Crystal	Space group	Case	Functional	Remark	Result
tetragonal NbNi<sub>2</sub>Al(110) surface	P4/mmm	9.8 Å thick film	optB88-vdW	-	density of states N(E) averaged over approximately E<sub>F</sub> ± 0.2 eV 0.676 states/eV per atom
tetragonal Pt<sub>4</sub>PdCu<sub>4</sub>(110) surface	I4/mmm	11.3 Å thick film	r2SCAN+SOC	-	density of states N(E) averaged over approximately E<sub>F</sub> ± 0.2 eV 0.745 states/eV per atom
tetragonal Ta<sub>5</sub>Nb<sub>4</sub>Ru(101) surface	P4/mmm	9.5 Å thick film	HSE06 hybrid DFT	-	density of states N(E) averaged over approximately E<sub>F</sub> ± 0.2 eV 0.763 states/eV per atom
MgSc5N6	C2/m	(010) surface, 14.2 Å film	HSE06 hybrid DFT	-	density of states N(E) averaged over approximately E<sub>F</sub> ± 0.2 eV 0.186 states/eV per atom
tetragonal CaLa<sub>2</sub>Cu<sub>3</sub>(110) surface	P4/mmm	10.0 Å thick film	r2SCAN meta-GGA	-	density of states N(E) averaged over approximately E<sub>F</sub> ± 0.2 eV 0.854 states/eV per atom
orthorhombic VCr<sub>3</sub>	Cmcm	-	DFT-LDA	-	density of states N(E) averaged over approximately E<sub>F</sub> ± 0.2 eV 0.569 states/eV per atom
tetragonal BaAg<sub>4</sub>Zn<sub>4</sub>(101) surface	I4/m	8.1 Å thick film	r2SCAN+SOC	-	density of states N(E) averaged over approximately E<sub>F</sub> ± 0.2 eV 0.385 states/eV per atom
NpAl4	Imma	-	PBEsol+SOC	not the ground state	density of states N(E) averaged over approximately E<sub>F</sub> ± 0.2 eV 1.356 states/eV per atom; highest spin magnetic moment among all atomic sites 3.112 Bohr magnetons; largest orbital moment magnitude on any atom 3.027 Bohr magnetons
CoPt8	I4/mmm	-	r2SCAN meta-GGA	-	density of states N(E) averaged over approximately E<sub>F</sub> ± 0.2 eV 1.036 states/eV per atom; DOS spin polarization near E<sub>F</sub> -16.95 %; highest spin magnetic moment among all atomic sites 2.344 Bohr magnetons
RhNi4	I4/m	(110) surface, 7.9 Å film	DFT-LDA	-	density of states N(E) averaged over approximately E<sub>F</sub> ± 0.2 eV 1.671 states/eV per atom; DOS spin polarization near E<sub>F</sub> -47.97 %; highest spin magnetic moment among all atomic sites 0.793 Bohr magnetons
tetragonal HfZrAg(110) surface	P4/mmm	9.0 Å thick film	MS0	-	density of states N(E) averaged over approximately E<sub>F</sub> ± 0.2 eV 1.253 states/eV per atom
hexagonal Ag<sub>3</sub>InGa<sub>3</sub>(0001) surface	P6<sub>3</sub>/mmc	4.7 Å thick film	GGA-PBEsol	doubtful	density of states N(E) averaged over approximately E<sub>F</sub> ± 0.2 eV 0.373 states/eV per atom